## hexagonal La₂O₃ (#164), fluorine dopant on an oxygen site paired with a strontium dopant on a lanthanum site (F_O–Sr_La)
DFT-HSE06 results
binding energy of the complex (Fermi level in the middle of the gap, positive means attraction): 0.22 eV
binding energy of the complex (Fermi level at the conduction band minimum, positive means attraction): -0.03 eV